DFT results

crystal & symmetry & method & net magnetization [μ_B/atom] \\
\hline
TiMnIr2 & Fm-3m & DFT (PBE) & 1.2 \\